According to DFT (r2SCAN), the CaPd9Hg2 (111) surface (Fmmm) has a surface energy per unit area of 1.3 J/m^2. According to DFT (r2SCAN), the (221) surface of BiMg2VO6 (Cmcm) has a surface energy per unit area of 0.8 J/m^2. According to r2SCAN+rVV10, the (110) surface of Cs6NaPb5Br18 (P-1) has a surface energy per unit area of 0.3 J/m^2. At the DFT (r2SCAN) level, the orthorhombic gadolinium scandium oxide (121) surface shows a surface energy per unit area of 1.3 J/m^2.